DFT results

With DFT-r2SCAN, we obtain for the 197Au Mössbauer spectrum of La6RuIrAu2 (space group P21/c) an Au quadrupole splitting of -1.09 mm/s, a V_zz at the Au nucleus of -9.68 ×10²¹ V/m² and an electric field gradient asymmetry η at the gold nucleus of 0.61.
Calculations on recoil-free γ-ray resonance absorption by gold-197 in rhombohedral Ba3Au2 (space group R-3, #148) with DFT-r2SCAN yield an Au quadrupole splitting of -0.90 mm/s, a V_zz at the Au nucleus of -8.25 ×10²¹ V/m² and an electric field gradient asymmetry η at the gold nucleus of 0.38.
Calculations on recoil-free γ-ray resonance absorption by gold-197 in monoclinic Cu2AuF6 (space group C2/c, #15) with DFT-r2SCAN yield an Au quadrupole splitting of -1.44 mm/s, a V_zz at the Au nucleus of -13.6 ×10²¹ V/m² and an electric field gradient asymmetry η at the gold nucleus of 0.12.
Calculations on recoil-free γ-ray resonance absorption by iridium-193 in tetragonal Y2Co3IrP4 (space group P-4m2, #115) with DFT-r2SCAN yield an Ir quadrupole splitting of -1.78 mm/s, a V_zz at the Ir nucleus of -11.5 ×10²¹ V/m² and an electric field gradient asymmetry η at the iridium nucleus of 0.07.
With DFT-r2SCAN, we obtain for the 193Ir Mössbauer spectrum of Ca2Ir (space group C2/m) an Ir quadrupole splitting of 0.86 mm/s, a V_zz at the Ir nucleus of 5.19 ×10²¹ V/m² and an electric field gradient asymmetry η at the iridium nucleus of 0.68.
With DFT-r2SCAN, we obtain for recoil-free γ-ray resonance absorption by gold-197 in orthorhombic Ca2Pd3Au4 (space group Fmmm, #69) an Au quadrupole splitting of -1.97 mm/s, a V_zz at the Au nucleus of -17.8 ×10²¹ V/m² and an electric field gradient asymmetry η at the gold nucleus of 0.53.
With r2SCAN+rVV10, we obtain for recoil-free γ-ray resonance absorption by gold-197 in monoclinic LiAuI4 (space group P2_1/c, #14) an Au quadrupole splitting of 0.54 mm/s, a V_zz at the Au nucleus of 4.73 ×10²¹ V/m² and an electric field gradient asymmetry η at the gold nucleus of 0.72.
With DFT-r2SCAN, we obtain for recoil-free γ-ray resonance absorption by gold-197 in tetragonal RbAuC2 (space group P4/mmm, #123) an Au quadrupole splitting of -10.74 mm/s, a V_zz at the Au nucleus of -101 ×10²¹ V/m² and an electric field gradient asymmetry η at the gold nucleus of 0.00.
With DFT-r2SCAN, we obtain for the 193Ir Mössbauer spectrum of Sc3IrGa5 (space group P-62m) an Ir quadrupole splitting of -0.64 mm/s, a V_zz at the Ir nucleus of -4.12 ×10²¹ V/m² and an electric field gradient asymmetry η at the iridium nucleus of 0.00.
Calculations on the 197Au Mössbauer spectrum of Pd5AuSb (space group P4/mmm) with DFT-r2SCAN yield an Au quadrupole splitting of 0.02 mm/s.
Calculations on recoil-free γ-ray resonance absorption by gold-197 in monoclinic Ca2AuGa2 (space group C2/m, #12) with DFT-r2SCAN yield an Au quadrupole splitting of 2.07 mm/s, a V_zz at the Au nucleus of 19.1 ×10²¹ V/m² and an electric field gradient asymmetry η at the gold nucleus of 0.39.
With DFT-r2SCAN, we obtain for the 193Ir Mössbauer spectrum of Rh5IrZn6 (space group Cmmm) an Ir quadrupole splitting of 0.14 mm/s.